{"formula": "Zn2Nb8C4AsP", "sg": "Imm2", "xc": "MACE-MPA-0 (machine-learned potential)", "bulk modulus B0 [GPa]": 176}
{"formula": "Nb3CN2", "sg": "P21", "xc": "MACE-MPA-0 (machine-learned potential)", "bulk modulus B0 [GPa]": 333}
{"formula": "RbSr2BiO5", "sg": "Immm", "xc": "MACE-MPA-0 (machine-learned potential)", "bulk modulus B0 [GPa]": 76}
{"formula": "Al5Ga3As6Sb2", "sg": "R3m", "xc": "PBEsol", "bulk modulus B0 [GPa]": 64}
{"formula": "InGeTe3", "sg": "P-31m", "xc": "rVV10", "bulk modulus B0 [GPa]": 27}
{"formula": "Bi3In3TeSe5", "sg": "Cm", "xc": "r2SCAN", "bulk modulus B0 [GPa]": 23}
{"formula": "Ga2Nb2Ti", "sg": "P4/mbm", "xc": "PBEsol", "bulk modulus B0 [GPa]": 165}
{"formula": "Ba4Ru4As3P", "sg": "I4mm", "xc": "r2SCAN", "bulk modulus B0 [GPa]": 34}
{"formula": "PbGaPtBaGe", "sg": "Aem2", "xc": "PBEsol", "bulk modulus B0 [GPa]": 68}
{"formula": "MnCu2SiS4", "sg": "I-42m", "xc": "r2SCAN", "bulk modulus B0 [GPa]": 83}
{"formula": "Y2ZrN3", "sg": "P-3m1", "xc": "PET-OMat-S (machine-learned potential)", "bulk modulus B0 [GPa]": 181}
{"formula": "Sn4Ir4In2Ca", "sg": "I-42m", "xc": "PBEsol", "bulk modulus B0 [GPa]": 131}